DFT results

RPBE on r2SCAN geometries run on IrSi (Pnma), solute Mo atoms, rich limits from the elemental reference phases or the onset of spontaneous vacancy formation, neglecting secondary compound phases (remark: the same calculation in r2SCAN missed its lab check; this route is in doubt) finished: equilibrium activation energy of diffusion by Ir vacancies, from its most stable site (Ir-rich) = 4.44 eV, equilibrium activation energy of diffusion by Ir vacancies, from its most stable site (Si-rich) = 2.78 eV
r²SCAN run on IrO2 (P42/mnm), dissolved Li, rich limits set by the pure elements or spontaneous vacancies, ignoring other compounds (remark: this method missed its lab check; this route is in doubt) finished: equilibrium activation energy of diffusion by Ir vacancies, from its most stable site (Ir-rich) = 8.48 eV, equilibrium activation energy of diffusion by Ir vacancies, from its most stable site (O-rich) = 5.29 eV